Task: estimate the optB88-vdW//r2SCAN+rVV10 result for the reaction O-H* + Ru(acac)2(CO)2 → O-Ru(acac)(CO)2* + Hacac (Ru(acac)2(CO)2 = bis(acetylacetonato)dicarbonylruthenium) on a-SiO₂ with a surface OH coverage of 4.1 per nm² (1.45 nm² supercell) (remark: not checked against measurements; one patch of a glass that a learned potential made; the slab has a lower form).
Answer: ΔE_rxn (separated reactants → adsorbed products) -1.23 eV, ΔE_rxn (separated reactants → separated products) 0.85 eV, net reaction energy with reactants and products at infinite separation and the surface annealed 0.57 eV and desorption energy of the gaseous by-product 2.08 eV

Task: estimate the r2SCAN+rVV10//rev-vdW-DF2 result for the reaction Mo(NH)I2* → Mo(NH)I* + I* on Mo/N-terminated β-Mo2N(001) (remark: this method puts whole depositions too far uphill; the program warned about an electronic state).
Answer: ΔE of reaction with adsorbates at infinite separation -0.48 eV

Q: What does HSE06-D3(BJ)//r2SCAN+rVV10 give for the reaction O-H* + EtI → O-C2H5* + HI (EtI = iodoethane) on a-HfO₂ with a surface OH coverage of 6.7 per nm² (1.19 nm² supercell) (remark: not checked against measurements; one patch of a glass that a learned potential made)?
A: The ΔE_rxn (separated reactants → adsorbed products) is -0.28 eV, the ΔE_rxn (separated reactants → separated products) is 0.29 eV and the desorption energy of the gaseous by-product is 0.57 eV.

Task: estimate the HSE06-D3(BJ)//r2SCAN+rVV10 result for the reaction Zn (adatom) + In (top layer) → Zn (top layer) + In (adatom) (an adatom's exchange into the top layer) on clean InN (112̄0) facet (1.40 nm² surface cell) (remark: not checked against measurements).
Answer: reaction energy, E(products) − E(reactants) -0.41 eV

Task: estimate the RPBE//rev-vdW-DF2 result for the dissociation step *CHCCCHO → *CCCHO + *CH on the (110) facet of Mo (remark: not checked against measurements).
Answer: ΔE of reaction with adsorbates at infinite separation -0.49 eV

Q: What does r2SCAN+rVV10 give for the reaction SnH2* → Sn* + H2(g) (elimination from an adsorbed fragment; the group's H leaves with one of its own H atoms) bridging the two atoms of one dimer (Ge and Ge) on otherwise clean Si(001)-2×1, with its top layer of Ge (2.36 nm² cell) (remark: not checked against measurements; the surface rearranged as it relaxed)?
A: The overall reaction energy, products separated is -0.06 eV, the ΔE_r to the adsorbed product state, prior to desorption is -0.14 eV and the desorption energy of the gaseous product is 0.08 eV.

Task: estimate the r2SCAN+rVV10 result for the etch step (*Si)SiBr3 + *Si-Br → *Si-*Si + SiBr4(g), where the two that stay were already bonded before the step (SiBr4 leaving, with a neighbour's Br; once the site has reacted with 2 HBr) on Si(100)-(2×1) surface with every surface dimer terminated by one Br per atom (1.18 nm² surface cell) (remark: not checked against measurements; includes the strain of a crowded layer).
Answer: reaction energy to the separated products, at the best site found 0.42 eV and reaction energy with the products still adsorbed -0.02 eV

Task: estimate the r2SCAN+rVV10 result for the reaction Si-CH3 + H2O → Si-OH + CH4 of one molecule with one Si-CH3 bond in amorphous SiCN:H dielectric whose H atomic fraction is 39% (represented by Si₃₆N₂₂C₂₈H₅₄) (single site chosen for a low-energy transition state: bond length 1.87 Å, Si under attack with 2 N and 2 C neighbors, departing C with 3 H and 1 Si neighbors and angles to the bond of 109°, 110° and 114°) (remark: this method missed its lab check on reaction energies; the glass is a bond-switching model).
Answer: ΔE_r (free gas + empty glass → reacted glass + free gaseous byproduct, < 0 if favorable) -1.48 eV

Q: What does optB88-vdW//rev-vdW-DF2 give for cyclo[C(CHC)CCHCHCH]* → CCHCHCHCCHC* on Rh(211) (remark: not checked against measurements)?
A: The ΔE of reaction with adsorbates at infinite separation is -0.23 eV.

Task: estimate the RPBE//rev-vdW-DF2 result for SiBrI₃* → SiI₃* + Br* on the Si-terminated C54-TiSi₂(111) surface (remark: not checked against measurements).
Answer: ΔE of reaction with adsorbates at infinite separation -0.85 eV

Q: What does rev-vdW-DF2 give for the reaction AlH2(acac)* → AlH(acac)* + H* on Al-terminated RuAl(100) (acac: acetylacetonate) (remark: this method puts whole depositions too far uphill)?
A: The ΔE of reaction with adsorbates at infinite separation is 0.27 eV.

Task: estimate the optB88-vdW//rev-vdW-DF2 result for the reaction Ru(EtCp)2* → Ru(cyclo[C(CHCH3)CHCHCHCH])(EtCp)* + H* on Ru(0001) (remark: this method puts whole depositions too far uphill).
Answer: ΔE of reaction with adsorbates at infinite separation -1.85 eV

Task: estimate the RPBE//rev-vdW-DF2 result for cyclo[C(CH₂CH₃)(SiH₃)CHCHCHCH]* → cyclo[C(CH₂CH₃)(SiH₂)CHCHCHCH]* + H* on Ni-terminated δ-Ni₂Si(100) (axes b < a < c) (remark: not checked against measurements).
Answer: ΔE of reaction with adsorbates at infinite separation -0.11 eV

Task: estimate the rev-vdW-DF2 result for SiI₂CH₂CHCH₂* → CH₂CHCH₂* + SiI₂* over the Si-terminated (011) facet of IrSi (b < a < c) (remark: not checked against measurements).
Answer: ΔE of reaction with adsorbates at infinite separation -0.38 eV

Q: What does RPBE//rev-vdW-DF2 give for the reaction SiH3Cl* → SiH3* + Cl* on Ni/Si-terminated NiSi(111) (remark: not checked against measurements)?
A: The ΔE of reaction with adsorbates at infinite separation is -1.27 eV.

Task: estimate the RPBE//rev-vdW-DF2 result for the reaction CH2NC* + O* → CHNC* + OH* on Co(0001) (remark: not checked against measurements).
Answer: ΔE of reaction with adsorbates at infinite separation 0.57 eV

Task: estimate the rev-vdW-DF2//r2SCAN+rVV10 result for the reaction Ru(tmm)(CO)3 → Ru(tmm)(CO)2* + CO* (Ru(tmm)(CO)3 = tricarbonyl(trimethylenemethane)ruthenium) at a full inhibitor layer of methanethiol (bound by MeSH → CH3S* + ½ H2; 6.2 per nm²), less one molecule per cell, on clean (100) surface of TiN (1.78 nm² supercell) (remark: not checked against measurements; other bonds change too).
Answer: ΔE_rxn (separated reactants → adsorbed products) 0.91 eV

Q: What does HSE06-D3(BJ)//r2SCAN+rVV10 give for the reaction N-H* + Ru(EtCp)2 → N-Ru(EtCp)* + EtCpH (Ru(EtCp)2 = bis(ethylcyclopentadienyl)ruthenium) on AlN(0001), with NH2 on three in four of the top Al atoms and NH3 on the rest (1.00 nm² cell) (remark: not checked against measurements; the gaseous product is hardly bound there; the polar slab has an unscreened field)?
A: The ΔE_rxn (separated reactants → adsorbed products) is 2.77 eV.

Q: What does RPBE//rev-vdW-DF2 give for the reaction Ir(cod)* → Ir(cyclo[CCH2CH2CHCHCH2CH2CH])* + H* on Ir(211) (cod: 1,5-cyclooctadiene) (remark: this method puts whole depositions too far uphill)?
A: The ΔE of reaction with adsorbates at infinite separation is -0.56 eV.

Q: What does RPBE//rev-vdW-DF2 give for the reaction Al(N(CH3)2)(CH3)2* → Al(N(CH3)2)(CH3)* + CH3* on Al/Sc-terminated Al3Sc(111) (remark: this method puts whole depositions too far uphill)?
A: The ΔE of reaction with adsorbates at infinite separation is -0.14 eV.

Task: estimate the optB88-vdW//rev-vdW-DF2 result for the reaction C2H2* → 2 CH* on Pt(111) (remark: not checked against measurements).
Answer: ΔE of reaction with adsorbates at infinite separation -0.61 eV

Task: estimate the r2SCAN on r2SCAN+rVV10 geometries result for the reaction Zr-O + HF → Zr-F + H-O of one molecule with one Zr-O bond in Zr₂Al₂O₇ in non-crystalline form (at one typical 2.38 Å bond of the attacked ZrO7 unit, leaving-group O attached to 1 Al and 3 Zr, its other bonds at 87°, 90° and 129° to this one) (remark: the same calculation in r2SCAN+rVV10 missed its lab check on reaction energies; a learned potential made the glass; other bonds change too; the search is unsure in glasses with a metal; the molecule splits at another bond first).
Answer: ΔE_r with respect to the isolated gas molecule and the empty glass host (exothermic if < 0) 0.15 eV

Task: estimate the r2SCAN+rVV10//rev-vdW-DF2 result for the reaction Mo(N(CH3)2)* → Mo(CH3NCH2)* + H* on Si-terminated hexagonal MoSi2(10-11) (remark: this method puts whole depositions too far uphill).
Answer: ΔE of reaction with adsorbates at infinite separation 0.03 eV

Task: estimate the RPBE//rev-vdW-DF2 result for NCH₂CHN* → NCHCHN* + H* on Al/Ni-terminated NiAl(110) (remark: not checked against measurements).
Answer: ΔE of reaction with adsorbates at infinite separation -0.10 eV